Simulation summary

rev-vdW-DF2 run on reaction AlCpI2* → AlCpI* + I* on Al/Rh-terminated RhAl(110) (remark: this method puts whole depositions too far uphill) finished: reaction energy (each species adsorbed separately) = -0.51 eV
optB88-vdW//r²SCAN+rVV10 run on amorphous Si3N4 with 4.3 NH2 and 4.3 NH per nm², reaction CH3O3S* + H* → MeSO3H at a full inhibitor layer of methanesulfonic acid (bound by MeSO3H + NH2* → CH3SO3* + NH3; 3.4 per nm²), 1.16 nm² cell (remark: r2SCAN+rVV10 missed its lab check on layers' densities and losses; its edge-sharing tetrahedra may be unusually reactive; one patch of a glass that a learned potential made; the slab has a lower form) finished: reaction energy (to the adsorbed products) = 2.98 eV, reaction energy (to the separated products) = 4.24 eV, desorption energy of the gaseous product = 1.26 eV